{"compound": "hexagonal zirconium palladium antimonide ZrPd₂Sb", "space_group": "P6₃/mmc", "method": "DFT-r2SCAN", "energy of formation [eV per atom]": -0.73}
{"compound": "Ti2Pt3", "space_group": "Immm", "method": "DFT-PBEsol", "energy of formation [eV per atom]": -0.93}